| Formula | System | Method | Remark | Result |
|---|---|---|---|---|
| amorphous indium gallium zinc oxide with an atomic ratio of In:Ga:Zn = 3:1:1 | O atom (bonded to 1 In, 1 Ga and 1 Zn; 3.58 Å from the defect) at an O vacancy (charge 0; the missing O was bonded to 4 In; nearest metals In at 1.9 Å, In at 2.3 Å, In at 2.6 Å, In at 2.6 Å and In at 2.8 Å) | r2SCAN | not checked against measurements; a learned potential made the glass; it may ionize in a larger cell; with the core hole its sign may differ | initial-state O 1s binding-energy shift (relative to its element's mean in the defect-free film) 0.02 eV; initial-state O 1s binding-energy shift (relative to the same atom without the defect) -0.15 eV |
| one Ca atom on free-standing monolayer 1H-MoSe2 with one Mo vacancy | - | rev-vdW-DF2 on r²SCAN+rVV10 geometries | not checked against measurements; leaving the opening costs more | barrier to pass through the sheet from its deepest site 2.16 eV |
| hydroxylated (-111) face of monoclinic-phase ZrO2 bearing 4.5 bridging OH groups per square nanometer | F atom (bonded to Xe) of intact adsorbed XeF2, 0.75 nm⁻² coverage | PBEsol ΔSCF on r²SCAN+rVV10 geometries | its lab check passed, but had no case like this; at best metastable, as a reacted form is lower; less sure, as electrons probably drifted into a level that the hole pulls down | core-level F 1s binding energy (from the vacuum level of the adsorbate-free surface, calibrated to one measured line) 689.83 eV |
| SiGe (F-43m) with O on 3.12% of the Si sites (7.3×10²⁰ cm⁻³) | ordered alloy, periodic array of neutral dopants, at the undoped r2SCAN lattice, site symmetry 3m, no spin-orbit coupling | TASK on r²SCAN geometries | not checked against measurements; another form is close in energy, and other methods may prefer it; one dopant per cell can't show mixed charge states | number of free carriers per dopant in the host's bands 0.00 |